Calculated properties

Calculations on Mg_Ir at the Σ3 (112)[1-10] STGB in CsCl-type IrAl (most stable site, one solute atom per 0.88 nm²) with r2SCAN meta-GGA yield a shortest Mg-Ir distance from the solute of 2.56 Å, a shortest Mg-Al distance from the solute of 2.65 Å, a Bader charge of the Mg solute of 1.60 e and a Voronoi volume of the Mg solute of 14.7 Å³.